[r2SCAN] zinc-blende GaAs in F-43m, Ta on Ga's site, in its lowest form at each charge: isotropic principal value of the elastic dipole (positive if it expands the crystal) (charge +2, Fermi level at the valence band top) = 5.6 eV
[r2SCAN] zinc-blende cadmium telluride, substitutional Ge impurity at the Cd site, charge-state-specific ground-state geometry (remark: not checked against measurements): isotropic principal value of the elastic dipole (positive if it expands the crystal) (charge +2, Fermi level at the valence band top) = 1.3 eV